When interstitial N in orthorhombic SiAs2 (space group Pbam) is calculated with the study of a defect in DD-RSH-CAM (with r2SCAN+rVV10's lattice and size correction), the donor level below the CBM (DD-RSH-CAM) is 1.52 eV, the defect acceptor ionization energy E$_A$ − E$_V$ from DD-RSH-CAM is 0.92 eV and the depth of the deepest CTL from the closest band edge (DD-RSH-CAM functional) is 0.67 eV.
We ran the study of a defect in DD-RSH-CAM (with r2SCAN's lattice and size correction) on a Ni$_\text{i}$ center in calcium metagermanate perovskite (space group Pnma) and found that its donor level below the CBM (DD-RSH-CAM) is 0.20 eV and its depth of the deepest CTL from the closest band edge (DD-RSH-CAM functional) is 1.28 eV.
We ran the study of a defect in DD-RSH-CAM (with r2SCAN's lattice and size correction) on a Co$_\text{i}$ center in tetragonal MgCdSi$_2$As$_4$ (space group I$\bar{4}$) and found that its donor level below the CBM (DD-RSH-CAM) is 0.03 eV and its depth of the deepest CTL from the closest band edge (DD-RSH-CAM functional) is 0.79 eV.
We ran the study of a defect in DD-RSH-CAM (with r2SCAN+rVV10's lattice and size correction) on a V$_\text{Se}$ center in rhombohedral HgCdSeS (space group R3m) and found that its donor level below the CBM (DD-RSH-CAM) is 0.18 eV and its depth of the deepest CTL from the closest band edge (DD-RSH-CAM functional) is 0.18 eV.
When an Ag$_\text{i}$ center in tetragonal Al$_2$SbAs (space group P$\bar{4}$m2) is calculated with a hydrogen-like model (on r2SCAN+rVV10's band mass) (remark: a hydrogen-like estimate), the donor level below the CBM (DD-RSH-CAM) is 0.02 eV and the depth of the deepest CTL from the closest band edge (DD-RSH-CAM functional) is 0.02 eV.
When Ti on Cd's site in Mg3CdTe4 (space group P-4m2) is calculated with the study of a defect in DD-RSH-CAM (with r2SCAN+rVV10's lattice and size correction), the donor level below the CBM (DD-RSH-CAM) is 2.13 eV and the depth of the deepest CTL from the closest band edge (DD-RSH-CAM functional) is 1.23 eV.
When a S$_\text{i}$ center in orthorhombic cyclooctasulfur monoxide (space group Pca2$_1$) is calculated with the study of a defect in DD-RSH-CAM (with r2SCAN+rVV10's lattice and size correction), the donor level below the CBM (DD-RSH-CAM) is 3.85 eV, the defect acceptor ionization energy E$_A$ − E$_V$ from DD-RSH-CAM is 3.89 eV and the depth of the deepest CTL from the closest band edge (DD-RSH-CAM functional) is 0.59 eV.
When a Cl$_\text{i}$ center in orthorhombic K$_2$SnP$_2$ (potassium tin phosphide) (space group Ibam) is calculated with the study of a defect in DD-RSH-CAM (with r2SCAN+rVV10's lattice and size correction), the donor level below the CBM (DD-RSH-CAM) is 1.38 eV, the defect acceptor ionization energy E$_A$ − E$_V$ from DD-RSH-CAM is 1.35 eV and the depth of the deepest CTL from the closest band edge (DD-RSH-CAM functional) is 1.35 eV.
When an O$_\text{i}$ center in B-tantala (space group C2/c) is calculated with the study of a defect in DD-RSH-CAM (with r2SCAN's lattice and size correction), the donor level below the CBM (DD-RSH-CAM) is 3.55 eV, the defect acceptor ionization energy E$_A$ − E$_V$ from DD-RSH-CAM is 3.42 eV and the depth of the deepest CTL from the closest band edge (DD-RSH-CAM functional) is 2.29 eV.
We ran the study of a defect in DD-RSH-CAM (with r2SCAN+rVV10's lattice and size correction) on an In$_\text{Se}$ center in ε-indium monoselenide and found that its donor level below the CBM (DD-RSH-CAM) is 0.68 eV, its defect acceptor ionization energy E$_A$ − E$_V$ from DD-RSH-CAM is 1.16 eV and its depth of the deepest CTL from the closest band edge (DD-RSH-CAM functional) is 0.68 eV.
We ran a hydrogen-like model (on r2SCAN's band mass) on a Ga$_\text{i}$ center in cubic dimagnesium carbide (space group Fm$\bar{3}$m) (remark: a hydrogen-like estimate) and found that its donor level below the CBM (DD-RSH-CAM) is 0.02 eV.
We ran a hydrogen-like model (on r2SCAN's band mass) on a Cu$_\text{i}$ center in zinc(II) oxide (remark: a hydrogen-like estimate) and found that its donor level below the CBM (DD-RSH-CAM) is 0.03 eV.
When a V$_\text{N}$ center in trigonal calcium magnesium nitride (space group P$\bar{3}$m1) is calculated with the study of a defect in DD-RSH-CAM (with r2SCAN+rVV10's lattice and size correction), the donor level below the CBM (DD-RSH-CAM) is 0.05 eV and the depth of the deepest CTL from the closest band edge (DD-RSH-CAM functional) is 1.20 eV.
We ran a hydrogen-like model (on r2SCAN+rVV10's band mass) on a Ga$_\text{i}$ center in orthorhombic HgZn$_3$Te$_4$ (mercury zinc telluride) (space group Pmn2$_1$) (remark: a hydrogen-like estimate) and found that its donor level below the CBM (DD-RSH-CAM) is 0.01 eV and its depth of the deepest CTL from the closest band edge (DD-RSH-CAM functional) is 0.01 eV.
We ran a hydrogen-like model (on r2SCAN+rVV10's band mass) on interstitial In in InGa3As4 (space group P-43m) (remark: a hydrogen-like estimate) and found that its donor level below the CBM (DD-RSH-CAM) is 0.00 eV.
When Tc on W's site in W(N3)6 (space group P-3) is calculated with the study of a defect in DD-RSH-CAM (with r2SCAN+rVV10's lattice and size correction), the donor level below the CBM (DD-RSH-CAM) is 3.61 eV, the defect acceptor ionization energy E$_A$ − E$_V$ from DD-RSH-CAM is 2.22 eV and the depth of the deepest CTL from the closest band edge (DD-RSH-CAM functional) is 1.94 eV.
We ran the study of a defect in DD-RSH-CAM (in r2SCAN's lattice) on an Ag$_\text{Al}$ center in chalcopyrite silver aluminium selenide and found that its donor level below the CBM (DD-RSH-CAM) is 2.39 eV, its defect acceptor ionization energy E$_A$ − E$_V$ from DD-RSH-CAM is 0.95 eV and its depth of the deepest CTL from the closest band edge (DD-RSH-CAM functional) is 1.47 eV.
When a Fe$_\text{i}$ center in hexagonal zinc telluride (space group P6$_3$mc) is calculated with the study of a defect in DD-RSH-CAM (in r2SCAN+rVV10's lattice), the donor level below the CBM (DD-RSH-CAM) is 0.16 eV and the depth of the deepest CTL from the closest band edge (DD-RSH-CAM functional) is 1.25 eV.
When a V$_\text{Ge}$ center in inverse perovskite Sr$_3$GeO (space group Pnma) is calculated with a hydrogen-like model (on r2SCAN+rVV10's band mass) (remark: a hydrogen-like estimate), the donor level below the CBM (DD-RSH-CAM) is 0.00 eV and the depth of the deepest CTL from the closest band edge (DD-RSH-CAM functional) is 0.02 eV.
We ran the study of a defect in DD-RSH-CAM (with r2SCAN+rVV10's lattice and size correction) on an In$_\text{Ge}$ center in β-germanium(IV) sulfide (space group P2$_1$/c) and found that its donor level below the CBM (DD-RSH-CAM) is 3.24 eV, its defect acceptor ionization energy E$_A$ − E$_V$ from DD-RSH-CAM is 1.37 eV and its depth of the deepest CTL from the closest band edge (DD-RSH-CAM functional) is 1.37 eV.
When a Te$_\text{i}$ center in monoclinic Ag$_2$CdSnTe$_3$S (space group Cm) is calculated with the study of a defect in DD-RSH-CAM (with r2SCAN+rVV10's lattice and size correction), the donor level below the CBM (DD-RSH-CAM) is 0.82 eV and the depth of the deepest CTL from the closest band edge (DD-RSH-CAM functional) is 0.10 eV.
When a Li$_\text{i}$ center in rhombohedral Bi$_3$InO$_6$ (bismuth indium oxide) (space group R$\bar{3}$) is calculated with the study of a defect in DD-RSH-CAM (with r2SCAN's lattice and size correction), the donor level below the CBM (DD-RSH-CAM) is 0.77 eV, the defect acceptor ionization energy E$_A$ − E$_V$ from DD-RSH-CAM is 3.42 eV and the depth of the deepest CTL from the closest band edge (DD-RSH-CAM functional) is 0.77 eV.
When a W$_\text{Pa}$ center in monoclinic Li$_3$PaS$_4$ (lithium protactinium sulfide) (space group P2/c) is calculated with the study of a defect in DD-RSH-CAM (with r2SCAN's lattice and size correction), the donor level below the CBM (DD-RSH-CAM) is 1.86 eV, the defect acceptor ionization energy E$_A$ − E$_V$ from DD-RSH-CAM is 2.09 eV and the depth of the deepest CTL from the closest band edge (DD-RSH-CAM functional) is 1.71 eV.
When an Y$_\text{i}$ center in triclinic Sb$_{16}$Se$_{21}$S$_3$ (space group P$\bar{1}$) is calculated with a hydrogen-like model (on r2SCAN+rVV10's band mass) (remark: a hydrogen-like estimate), the donor level below the CBM (DD-RSH-CAM) is 0.00 eV and the depth of the deepest CTL from the closest band edge (DD-RSH-CAM functional) is 0.02 eV.